Formula, Case, Method, Remark, Intrinsic-atomic-orbital (IAO) charge of N (ground state) [e]
Si4O5N2 on Si(001), N atom (bonded to 3 Si at 1.70 to 1.71 Å; 3.7 Å into the amorphous Si4O5N2 from the interface) in a stack, HSE06, one small model of the interface, -1.18
model 2 of the SiO2/Si3N4 interface, N atom (bonded to 3 Si at 1.71 to 1.74 Å; 1.7 Å from the defect's centre; 0.4 Å into the amorphous Si3N4 from the interface) at a Si dangling bond (backed by three N) (charge +1; 2.0 Å into the amorphous Si3N4 from the interface) in a stack, HSE06, one small model of the interface, -1.12